We ran DFT-r2SCAN on Mn7Ge4 (P63/mmc) (remark: the magnetic order is undecided) and found that its site magnetic moment (max.) is 3.82 μB, its magnetization is 0.64 T, its magnitude of the spin polarization at the Fermi level is 35 % and its magnetic energy difference ΔE = E_other − E_FM (lowest-energy other order) is -34 meV per magnetic atom.
When CsHfZrTi4GaSi9Te2 (Pmmm) is calculated with r2SCAN+rVV10, the crystallographic density D_x is 5.71 g cm⁻³, the E_hull (compound itself excluded from the hull) is 54 meV/atom, the cohesive energy is 5.14 eV/atom and the density of states at the Fermi level is 0.19 per eV per atom.
When a hydrogen interstitial defect (H(i)) in Hf4Mo4C7N (P63mc) is calculated with DFT-r2SCAN, the H binding energy (one added atom) is -1.95 eV, the effective volume of one added hydrogen atom is 2.9 Å3 and the H-induced change in net cell magnetic moment (one atom added) is 0.00 μB.
We ran r2SCAN+rVV10 on SnGe2As3 (C2/m) and found that its rigidity modulus is 22 GPa and its elastic modulus (E) is 53 GPa.
We ran DFT-r2SCAN on Li2MgHfO4 (P2/c) and found that its crystallographic density D_x is 5.89 g cm⁻³, its E_hull (compound itself excluded from the hull) is 5 meV/atom and its cohesive energy is 5.82 eV/atom.
When Pd4SbTe6I (P3m1) is calculated with r2SCAN+rVV10, the crystallographic density D_x is 7.87 g cm⁻³, the E_hull (compound itself excluded from the hull) is 38 meV/atom, the cohesive energy is 3.42 eV/atom and the density of states at the Fermi level is 0.37 per eV per atom.
We ran r2SCAN+rVV10 on the (103) surface of NbS (I41md) and found that its surface energy is 1.50 J/m².
We ran r2SCAN, with a core hole on keatite silica (element: O) and found that its average O 1s binding energy (core-hole method) is 529.56 eV and its span of 1s XPS binding energies over all oxygen sites is 0.06 eV.
We ran RPA, on RPBE's structures on ZrNbGa4 (001) (C2/m) (sites: 2) and found that its RPA adsorption energy of CO is -1.39 eV.
We ran DFT-r2SCAN on Sc23MoSe24S24 (P1) (remark: the magnetic order is undecided) and found that its site magnetic moment (max.) is 1.91 μB, its magnetization is 0.02 T and its magnetic energy difference ΔE = E_other − E_FM (lowest-energy other order) is 0.0 meV per magnetic atom.
When AuBiSb (P213) is calculated with DFT-r2SCAN, the atomic volume is 26.8 Å³ per atom.
We ran r2SCAN+rVV10 on AuAsS2 (R-3) and found that its rigidity modulus is 13 GPa and its elastic modulus (E) is 32 GPa.
We ran r2SCAN+D4 on TaSe3 (P21/m) and found that its atomic volume is 21.9 Å³ per atom.
We ran G0W0@r2SCAN (with r2SCAN's spin-orbit coupling added) on Ba2MgZnAs2F2 (P-4m2) and found that its computed G0W0+SOC direct band gap is 2.34 eV and its computed G0W0+SOC direct–fundamental gap difference is 0.00 eV.
We ran r2SCAN+rVV10 on La4Se (P4/nmm) and found that its site magnetic moment (max.) is 0.16 μB, its magnetization is 0.00 T, its magnitude of the spin polarization at the Fermi level is 0.00 % and its magnetic energy difference ΔE = E_other − E_FM (lowest-energy other order) is -32 meV per magnetic atom.
When LiSr6La2V3O16 (C2/m) is calculated with r2SCAN+U, the formation energy of a surface O vacancy is 3.99 eV.
We ran DFT-r2SCAN on the (110) surface of Ac3Se4 (I-43d) and found that its surface energy is 0.66 J/m².
We ran DFT-r2SCAN on Be3BN3 (P63/mmc) and found that its magnetic moment is 0.00 μB/atom.
We ran r2SCAN+U+rVV10 on Mn13V2O30 (R-3) and found that its exfoliation energy (E_exf) is 10.8 meV/Å^2.
We ran band alignment in G0W0 (on r2SCAN's bands) on the (001) surface of ZrTiMo2O10 (P-1) and found that its IP (G0W0) is 9.93 eV and its one-shot GW electron affinity at the most stable facet is 6.08 eV.
We ran r2SCAN+rVV10 on CsRh4Pd4Zn2As4 (P4/mmm) and found that its specific surface energy of the easiest face in its most favourable termination is 0.48 J/m² and its WF of the most easily formed facet in its most stable termination is 1.05 eV.
We ran HSE06+D3 on BaCd2ZnTe4 (I-4) and found that its atomic volume is 31.4 Å³ per atom.
We ran DFT-r2SCAN on KHf20Ta6C24Se4 (Pm) and found that its atomic volume is 13.7 Å³ per atom.
We ran HSE06+D3 on indium(I) iodide (InI) (Pnma) and found that its computed electronic band gap is 1.53 eV.
We ran DFT-r2SCAN on SrLaPt6P2 (101) (P4/nmm) and found that its r²SCAN adsorption energy E_ads of molecularly adsorbed CO2 is -0.87 eV.
When Ca4MgSe5 (I4/m) is calculated with r2SCAN+rVV10, the static permittivity ε_s in the screened Coulomb potential of a point charge is 16.5.
We ran DFT-r2SCAN on Y2BiInS6 (Ibca) and found that its formation energy is -1.45 eV/atom.
When AlSiS3 (0001) (R-3) is calculated with r2SCAN+rVV10, the surface energy is 0.15 J/m².
We ran DFT-r2SCAN on Gd12Mg3Al10Si6O48 (P1) and found that its atomic volume is 11.5 Å³ per atom.
We ran DFT-r2SCAN on Y2O2Te (I4/mmm) and found that its crystallographic density D_x is 5.84 g cm⁻³, its E_hull (compound itself excluded from the hull) is -108 meV/atom and its cohesive energy is 6.49 eV/atom.
We ran r2SCAN+rVV10 on BaSr3In2O6Cl2 (P21) and found that its crystallographic density D_x is 5.37 g cm⁻³, its E_hull (compound itself excluded from the hull) is 24 meV/atom and its cohesive energy is 5.02 eV/atom.
When BaAg2O4 (I41/a) is calculated with DFT-HSE06, the computed electronic band gap is 2.47 eV.